Computed values

r2SCAN+rVV10 run on KTlSe in Pmn21 finished: heat of formation = -0.83 eV per atom
r2SCAN run on HfLuN₂ in P4/mmm, NSP calculation finished: heat of formation = -1.99 eV per atom